Crystal  Symmetry  Functional  Remark  Result  experiment
monoclinic Ba$_{2}$GdUO$_{6}$  C2/m  DFT-HSE06  -  calculated least direct gap 3.86 eV  -
orthorhombic SrIn$_{4}$S$_{7}$  Pmmn  DFT-HSE06  -  calculated least direct gap 2.83 eV; calculated band gap with spin-orbit coupling 2.46 eV  -
PbErCuS3  Cmcm  DFT-HSE06  4f levels left out  calculated least direct gap 2.60 eV  -
hexagonal ordered Ge$_{0.5}$Si$_{0.5}$  P$\bar{6}$m2  DFT-HSE06  -  calculated least direct gap 1.12 eV; calculated band gap with spin-orbit coupling 0.84 eV  Ge0.5Si0.5 (alloy, amorphous): optical gap = 1.43 eV (film, hydrogenated a-Si,Ge:H, about 50 at.% Ge, magnetron sputtered, Tauc plot)
monoclinic Rb$_{2}$YScSe$_{4}$  P2/m  r2SCAN+rVV10  -  calculated least direct gap 1.91 eV  -
orthorhombic Na$_{2}$BeBr$_{4}$  Pnma  DFT-HSE06  -  calculated least direct gap 5.92 eV; calculated band gap with spin-orbit coupling 5.85 eV  -
RbKGa3  I4/mmm  DFT-HSE06  -  calculated least direct gap 0.72 eV; calculated band gap with spin-orbit coupling 0.59 eV  -
rhombohedral LiSrTeI  R$\bar{3}$m  r2SCAN+rVV10  -  calculated least direct gap 3.66 eV; calculated band gap with spin-orbit coupling 2.90 eV  -